[DFT-HSE06] SnCa4P(101) (P4/mmm, No. 123), slab thickness = 12.3 Å: work function Φ = 2.04 eV